1. the gas-phase dissociative ionization e⁻ + Si(NMe2)2(OiPr) → Si(NMe2)(OiPr) + NMe2⁺ (rearranged) + 2 e⁻: PBE0-D3(BJ)//ωB97X-D3(BJ) (remark: not checked against measurements) E$_{th}$ (thermochemical, 0 K) 7.80 eV